Calculated properties

glassy Ga$_{2}$O$_{3}$, Ga atom (bonded to 4 O; 2.99 Å from the defect) at interstitial H (charge -1; as H on metal; nearest metals Ga at 1.5 Å, Ga at 2.2 Å, Ga at 2.7 Å, Ga at 2.8 Å and Ga at 2.9 Å) by r2SCAN (remark: such values missed their lab check; a learned potential made the glass; usually not the lowest form at this charge) => quadrupole coupling C_Q of ⁷¹Ga 6.4 MHz, field-gradient asymmetry η 0.86
amorphous Ga-Zn-O with Ga:Zn = 2:1, Ga atom (bonded to 4 O; 2.26 Å from the defect) at an O vacancy holding two H (charge 0; as two H on metals; the missing O was bonded to 2 Ga and 1 Zn; nearest metals Ga at 2.0 Å, Zn at 2.0 Å, Ga at 2.3 Å, Ga at 3.2 Å and Ga at 3.2 Å) by r2SCAN (remark: such values missed their lab check; a learned potential made the glass) => quadrupole coupling C_Q of ⁷¹Ga 31.7 MHz, field-gradient asymmetry η 0.44
amorphous mixed oxide of indium, gallium and zinc in the atomic proportions 1:4:1, Ga atom (bonded to 4 O; to 5 O without the defect; 2.22 Å from the defect) at interstitial H (charge -1; as H on metal; nearest metals In at 1.8 Å, Ga at 2.2 Å, Ga at 2.5 Å, Ga at 2.7 Å and In at 2.8 Å) by r2SCAN (remark: such values missed their lab check; a learned potential made the glass; usually not the lowest form at this charge; includes a lasting rearrangement of the glass) => quadrupole coupling C_Q of ⁷¹Ga 16.4 MHz, field-gradient asymmetry η 0.86
amorphous In-Ga-O with In:Ga = 1:5, Ga atom (bonded to 4 O; 2.68 Å from the defect) at interstitial H (charge -1; as H on metal; nearest metals Ga at 1.5 Å, Ga at 2.7 Å, Ga at 2.9 Å, In at 3.2 Å and Ga at 3.3 Å) by LAK on r2SCAN geometries (remark: such values missed their lab check; a learned potential made the glass; usually not the lowest form at this charge; includes a lasting rearrangement of the glass) => quadrupole coupling C_Q of ⁷¹Ga -21.5 MHz
amorphous Ga-Zn-O with Ga:Zn = 5:1, Ga atom (bonded to 4 O; 3.96 Å from the defect) at an O vacancy holding two H (charge +2; as one H on metal and a hydroxyl; the missing O was bonded to 2 Ga and 1 Zn; nearest metals Ga at 1.8 Å, Ga at 2.1 Å, Zn at 2.5 Å, Ga at 2.9 Å and Ga at 3.1 Å) by HSE06 on r2SCAN geometries (remark: such values missed their lab check; a learned potential made the glass) => quadrupole coupling C_Q of ⁷¹Ga 10.6 MHz
amorphous In-Ga-O with In:Ga = 1:2, Ga atom (bonded to 4 O; 2.82 Å from the defect) at interstitial H (charge -1; as H on metal; nearest metals Ga at 1.6 Å, In at 2.5 Å, Ga at 2.7 Å, Ga at 2.8 Å and In at 3.5 Å) by HSE06 on r2SCAN geometries (remark: such values missed their lab check; a learned potential made the glass; usually not the lowest form at this charge; includes a lasting rearrangement of the glass) => quadrupole coupling C_Q of ⁷¹Ga -15.2 MHz
amorphous Ga-Zn-O with Ga:Zn = 1:1, Ga atom (bonded to 4 O; 3.62 Å from the defect) at an O vacancy with one H 2.2 Å away (charge -1; as H on metal; the missing O was bonded to 1 Ga and 3 Zn; the metals nearest to the vacant site are Zn at 1.5 Å, Zn at 1.9 Å, Zn at 2.1 Å, Ga at 2.3 Å and Ga at 3.4 Å) by LAK on r2SCAN geometries (remark: such values missed their lab check; a learned potential made the glass; the structure isn't a minimum in HSE06; metals trap two of the electrons) => quadrupole coupling C_Q of ⁷¹Ga 10.1 MHz
amorphous mixed oxide of indium, gallium and zinc in the atomic proportions 2:3:1, Ga atom (bonded to 5 O; 2.96 Å from the defect) at an O vacancy holding one H (charge -1; as H on metal; the missing O was bonded to 2 In and 2 Ga; nearest metals In at 1.6 Å, In at 2.1 Å, Ga at 2.2 Å, Ga at 2.3 Å and Zn at 3.4 Å) by r2SCAN (remark: such values missed their lab check; a learned potential made the glass; metals trap two of the electrons, and in HSE06 such forms are almost never as stable as charge +1) => quadrupole coupling C_Q of ⁷¹Ga 9.7 MHz, field-gradient asymmetry η 0.53